- low-density a-InGaZnO$_{4}$ (ρ = 5.53 g/cm³), In atom (with a share of the trapped electrons; neighbours O at 2.10, 2.18, 2.34 and 2.35 Å; nearest metal In at 3.03 Å; 3.65 Å from the defect) at interstitial H (charge -1; as a hydroxyl; nearest metals Ga at 2.4 Å, In at 2.8 Å, In at 2.8 Å, Ga at 2.9 Å and Zn at 2.9 Å): HSE06 on r2SCAN geometries (remark: such values missed their lab check, which had only other elements; a learned potential made the glass; it may ionize in a larger cell; metals trap two of the electrons, and in HSE06 such forms are almost never as stable as charge +1; includes a lasting rearrangement of the glass) indium-115 quadrupolar coupling C_Q -377 MHz, asymmetry parameter of the nuclear quadrupole interaction 0.13